aluminum (Al) (Fm-3m, cubic), vacancy-assisted bismuth migration, on Al's site, paired with a vacancy of Al; r²SCAN; magnetic moment of Bi (in the lowest state) 0 μB; relaxation volume (in the lowest state) 13.6 Å³; shortest Bi-Al distance (in the lowest state) 2.86 Å